Simulation summary

zinc-blende ZnS (F-43m), P on S's site, charge +3, atom: S with 1 P at 2.17 Å and 3 Zn at 2.31 to 2.53 Å, 2.2 Å from the defect by r2SCAN ΔSCF (remark: such values missed their lab check, which had only other elements) → S 2p core-electron binding energy shift (ΔCEBE) relative to the pristine lattice 2.07 eV, initial-state term of ΔEB(S 2p) (defective minus perfect crystal) 2.22 eV, final-state contribution to the S 2p core-level shift relative to the perfect crystal -0.15 eV
amorphous In-Ga-Zn-O (In:Ga:Zn = 2:1:2), O atom (bonded to 1 In, 2 Ga and 1 Zn; 2.91 Å from the defect) at an O vacancy with one H 3.5 Å away (charge -1; as H on metal; the missing O was bonded to 1 In, 1 Ga and 1 Zn; the metals nearest to the vacant site are Zn at 1.7 Å, In at 1.9 Å, In at 2.4 Å, Zn at 3.3 Å and In at 3.4 Å) by r²SCAN (remark: such values missed their lab check; a learned potential made the glass; it may ionize in a larger cell; metals trap two of the electrons, and in HSE06 such forms are almost never as stable as charge +1) → oxygen-17 quadrupolar coupling C_Q 1.69 MHz, ηQ 0.26
amorphous In-Ga-Zn-O (In:Ga:Zn = 2:3:1), O atom (bonded to 1 In and 2 Ga; 3.76 Å from the defect) at an O vacancy holding one H (charge +1; as H on metal; the missing O was bonded to 1 In, 2 Ga and 1 Zn; nearest metals Ga at 1.8 Å, Zn at 2.2 Å, In at 2.4 Å, Ga at 3.1 Å and Zn at 3.5 Å) by HSE06 on r2SCAN geometries (remark: such values missed their lab check; a learned potential made the glass; includes a lasting rearrangement of the glass) → oxygen-17 quadrupolar coupling C_Q 3.62 MHz
chlorine-passivated Si(100)-2×1 surface with a single Cl on every dimer atom, surface Si atom (bonded to Cl and 2 Si, and to O of the adsorbate; 1.9 Å below the adsorbate-free surface's top heavy atom; one of 2 alike) beside reacted SOCl2 (split into Cl2S (with no bond to the surface) and O (on Si)), coverage 0.85 per nm² by r2SCAN on r2SCAN+rVV10 geometries (remark: other products may be lower) → Bader atomic charge q(Si) in the electronic ground state 1.58 e, Bader atomic charge q(Si) in the core-hole final state, hole charge counted 0.68 e
reaction Sc(N(CH3)2)* → Sc(CH3NCH2)* + H* on Sc/Si-terminated ScSi(010) (axes c < a < b) by rev-vdW-DF2 (remark: this method missed its lab check; the barrier may be too low, as DFT didn't follow the whole path) → activation energy from the adsorbed reactant 0.61 eV
amorphous In-Ga-Zn oxide (In:Ga:Zn = 1:2:1), O atom (bonded to 1 In, 1 Ga and 1 Zn; 3.90 Å from the defect) at interstitial H (charge +1; as a hydroxyl; nearest metals Ga at 2.4 Å, Ga at 2.5 Å, In at 2.6 Å, Ga at 2.7 Å and In at 3.0 Å) by LAK on r2SCAN geometries (remark: such values missed their lab check; a learned potential made the glass) → oxygen-17 quadrupolar coupling C_Q 4.42 MHz
interstitial hydrogen in amorphous indium titanium oxide (In:Ti = 5:1), 155-atom sample no. 6 by HSE06 + transition-state theory with r2SCAN prefactors (remark: a learned potential made the glass; the activation energy is too high, to judge by measurements on In-Ga-Zn oxides) → effective activation energy of defect diffusion, charge state +1, 100 to 400 °C 1.33 eV, log10 of the diffusion pre-exponential factor D0 in cm²/s, charge state +1, 100 to 400 °C -0.8
H₃PO₄-induced splitting of the Si–N bond in a water-solvated silicon nitride cluster (SiF₃-NHSi(OH)₃), 3 further explicit waters, etchant at 1 mol/L, an alternative to the lowest path found, associative path by LC-ωPBE-D3(BJ)/SMD//B3LYP-D4 (remark: this method missed its lab check; rough, as a constrained structure stands in for a saddle; the vibrations don't confirm a saddle; ωB97M-V's Si-N barriers are far below those from measured etch rates) → Gibbs free energy of activation ΔG‡ at 25 °C for the greatest climb from the reactants or any previously reached minimum 52.9 kJ/mol
aluminium nitride (AlN), Pt at the Al position, net spin 2 μB at charge +1 and 3 μB at charge 0 by HISS (remark: such values missed their lab check) → classical (Franck-Condon) emission energy for radiative electron capture at charge +1 3.75 eV, vertical photoionisation energy for electron release from charge state 0 5.51 eV, vertical emission energy for radiative hole capture at charge state 0 1.11 eV, vertical absorption energy for exciting a valence band electron to the defect at charge +1 2.87 eV
Ga_1 on Au(100) by RPBE (remark: the same calculation in r2SCAN+rVV10 missed its lab check on barriers) → surface migration energy by the hopping mechanism, easiest direction 0.413 eV
octafluorocyclobutane adsorbed on hydroxylated bixbyite In2O3(111), with 3.4 bridging OH per nm², coverage 0.56 per nm², intact by HSE06-D3//r2SCAN+rVV10 (remark: not checked against measurements) → adsorption energy (negative if bound) -0.42 eV
hydroxylated α-Al₂O₃(0001) (15.3 bridging OH/nm²), C atom (in a molecule with no bond to the surface; bonded to 2 H and 2 C) of intact adsorbed EtCOOH, coverage 0.73 per nm² by PBEsol ΔSCF on r2SCAN+rVV10 geometries (remark: not checked against measurements) → core-level C 1s binding-energy shift (relative to C bonded to 2 H and 2 C in gaseous EtCOOH) -1.14 eV
bare β-Ga2O3(010), surface Ga atom (bonded to 3 O, and to C of the adsorbate; 0.1 Å above the adsorbate-free surface's top heavy atom) beside reacted ZnEt2 (split into C2H5Zn (on Ga and O) and C2H5 (on Ga)), coverage 0.73 per nm² by HSE06 ΔSCF on r2SCAN+rVV10 geometries (remark: its lab check passed, but had no case like this; the surface is metastable, as it has a lower form; its calibration, in a metal, may not carry over; other products may be lower) → Ga 2p3/2 BE (vs. E_vac of the adsorbate-free surface, one-point calibration to experiment) 1122.70 eV
elementary step TiI₄* + SiCl₃* → TiI₃* + SiCl₃I* on Si/Ti-terminated Ti₅Si₃(0001) by harmonic transition-state theory on r2SCAN+rVV10//rev-vdW-DF2 (remark: the same calculation in rev-vdW-DF2 missed its lab check on barriers; run without spin, with rev-vdW-DF2's change with spin added; the program warned about an electronic state; the barrier may be too low, as DFT didn't follow the whole path) → base-10 logarithm of the per-site forward rate constant in s⁻¹ at 200 °C and unit coverages -5.8, base-10 logarithm of the per-site forward rate constant in s⁻¹ at 300 °C and unit coverages -2.6, base-10 logarithm of the per-site forward rate constant in s⁻¹ at 400 °C and unit coverages -0.4, base-10 logarithm of the per-site reverse rate constant in s⁻¹ at 300 °C and unit coverages -0.2
pristine p(2×2)-reconstructed Si₀.₅Ge₀.₅(100) slab with tilted dimers after HF adsorption at 6.5 per nm², removal of one surface atom as SiF3(g), 1.23 nm² cell by rev-vdW-DF2//r2SCAN+rVV10 (remark: not checked against measurements; a rebuilt layer, which a real surface needn't reach; an upper bound; one random arrangement of the alloy) → removal energy at the easiest site found, with any ligands taken from the surface 2.93 eV
tungsten hemicarbide (W₂C) (P-31m, trigonal), Y diffusing by the vacancy mechanism, on W's site, paired with a vacancy of W, rich limits set by the pure elements or spontaneous vacancies, ignoring other compounds by PBEsol on r2SCAN geometries (remark: the same calculation in r2SCAN missed its lab check; diffusion in real samples may be far faster) → activation energy for diffusion including vacancy formation in the tungsten-rich limit 4.91 eV, activation energy for diffusion including vacancy formation in the carbon-rich limit 4.80 eV